[r²SCAN on HSE06 geometries] 3C-silicon carbide, N in an interstitial position (Nᵢ), 3C polytype, charge 0, spin 1/2, about C2v symmetry, nucleus: Si with 4 C at 1.88 to 1.89 Å, 3.1 Å from the atom with the most spin, mean of 2 alike (remark: the isotropic part lacks core polarization): ²⁹Si Fermi contact term = -5.39 MHz, A_dip(²⁹Si) (A∥ = A_iso + 2A_dip) = -0.58 MHz
[r²SCAN on HSE06 geometries] diamond cubic Si in Fd-3m, Al on Si's site next to interstitial Cr, charge 0, spin 5/2, about C3v symmetry, nucleus: Si with 4 Si at 2.32 to 2.41 Å and 1 Cr at 2.50 Å, 2.5 Å from the atom with the most spin, mean of 3 alike (remark: the isotropic part lacks core polarization): ²⁹Si Fermi contact term = 7.98 MHz, A_dip(²⁹Si) (A∥ = A_iso + 2A_dip) = 0.80 MHz
[PBEsol on HSE06 geometries] beta-silicon nitride, substitutional Cr impurity at the Si site (Cr_Si), charge +1, spin 1/2, about Cs symmetry, nucleus: Si with 4 N at 1.72 to 1.77 Å, 3.06 Å from the atom with the most spin (remark: the isotropic part lacks core polarization): ²⁹Si Fermi contact term = -11.5 MHz, A_dip(²⁹Si) (A∥ = A_iso + 2A_dip) = -1.37 MHz